SevenNet-l3i5 (machine-learned potential) gives PdSnTe [F-43m, cubic] a formation energy of -0.34 eV per atom.

PBEsol gives MgCdSeS [Pmm2, orthorhombic] (-2.25% (001) biaxial strain) a volume of 19.5 Å³ per atom.

HSE06 predicts that Nb<sub>6</sub>RhNi [Pm-3, cubic] has a lowest optical phonon at the zone centre (negative if imaginary) of 101.7 cm⁻¹.

PET-OMat-S (machine-learned potential) gives HfTa2N [P4/nmm] (at 6 GPa) a lowest optical phonon at the zone centre (negative if imaginary) of 75.21 cm⁻¹.

PBEsol gives Sr2CaCo3Si6 [C2/m] a mean distance from the Co site to its 6 nearest neighbours of 2.312 Å.

r2SCAN+SOC gives PtAg<sub>3</sub> [Pm-3m, cubic] (remark: doubtful) a density of states within about 0.2 eV of the Fermi level of 0.279 states/eV per atom.

mBEEF predicts that AlPOTeSe<sub>2</sub> [P1, triclinic] has a volume of 27.2 Å³ per atom.

TM gives Hf<sub>2</sub>Pt<sub>2</sub>ZnHg [C2/m, monoclinic] a volume of 17.5 Å³ per atom.

PBEsol predicts that Cs2CdZrO4 [I-4] has a theoretical band gap of 2.96 eV.

PBEsol gives Sc<sub>3</sub>AgGa<sub>5</sub> [P-62m, hexagonal] a volume of 17.4 Å³ per atom.

PBEsol predicts that La<sub>2</sub>Cr<sub>2</sub>O<sub>3</sub>S<sub>2</sub> [I4/mmm, tetragonal] (remark: not the ground state) has a formation energy of -2.16 eV per atom.

WC predicts that LaTiPt2Al [I-4m2] (on the lattice of SrTiPt2Al) has a density of states within about 0.2 eV of the Fermi level of 1.095 states/eV per atom.

WC predicts that KNa<sub>2</sub>Au<sub>3</sub>BiSb [R3m, rhombohedral] has a volume of 26.1 Å³ per atom.

PBEsol gives potassium hexafluoroarsenate [R-3, rhombohedral] (remark: doubtful: the cell may not be fully relaxed) a static dielectric constant of 7.3.

PBEsol gives LaTi<sub>2</sub>Mn<sub>3</sub> [P4/mmm, tetragonal] a transverse speed of sound in a polycrystal of 2.164 km/s and an elastic Debye temperature of 288.9 K.

PBEsol predicts that AuCu [Pm-3m, cubic] has a density of states within about 0.2 eV of the Fermi level of 0.287 states/eV per atom and a mean Fermi velocity of 12.46 10⁵ m/s.